Simulation summary

Bi5Zr2O12 (space group C2/m) | r²SCAN+rVV10 | density ρ 8.20 g cm⁻³ | formation energy ΔE<sub>cp</sub> relative to the most competing phases 101 meV per atom | cohesive energy 5.09 eV atom⁻¹ | D(E<sub>F</sub>) 0.09 per eV per atom
titanium manganese antimonide Ti<sub>4</sub>MnSb<sub>2</sub> (space group I4/mcm, No. 140) | DFT-r2SCAN | density ρ 6.08 g cm⁻³ | formation energy ΔE<sub>cp</sub> relative to the most competing phases 24 meV per atom | cohesive energy 4.33 eV atom⁻¹ | D(E<sub>F</sub>) 0.41 per eV per atom
AgCdInPo<sub>3</sub> (space group C222<sub>1</sub>, No. 20) | r²SCAN+rVV10 | density ρ 7.21 g cm⁻³ | formation energy ΔE<sub>cp</sub> relative to the most competing phases 43 meV per atom | cohesive energy 2.60 eV atom⁻¹ | D(E<sub>F</sub>) 0.00 per eV per atom
zirconium niobium silicide Zr<sub>2</sub>NbSi<sub>2</sub> (space group P4/mbm, No. 127) | DFT-r2SCAN | density ρ 6.20 g cm⁻³ | formation energy ΔE<sub>cp</sub> relative to the most competing phases -12 meV per atom | cohesive energy 6.33 eV atom⁻¹ | D(E<sub>F</sub>) 0.36 per eV per atom